[HSE06] BaSn in P63/mmc (remark: doubtful): density of states N(E) averaged over approximately E_F ± 0.2 eV = 0.757 states/eV per atom, mean Fermi velocity ⟨v_F⟩ = 6.419 10⁵ m/s
[r²SCAN+rVV10] NbMoGa6 in P4/mmm, tetragonal: density of states N(E) averaged over approximately E_F ± 0.2 eV = 0.187 states/eV per atom, spin polarisation in the vicinity of the Fermi level = 56.10 %, maximum site-projected spin moment = 0.789 μB
[HISS] Nb7Ru in Im-3m, cubic, +4.5% [001] uniaxial strain, lateral dimensions fixed: density of states N(E) averaged over approximately E_F ± 0.2 eV = 0.948 states/eV per atom, total energy per atom referenced to zero strain = 30.16 meV atom⁻¹, uniaxial stress (tension positive) = 12.69 GPa
[LDA] Nb3CrAl2Ge2 in P3m1 (remark: not the ground state): density of states N(E) averaged over approximately E_F ± 0.2 eV = 0.787 states/eV per atom, spin polarisation in the vicinity of the Fermi level = 4.94 %, maximum site-projected spin moment = 0.783 μB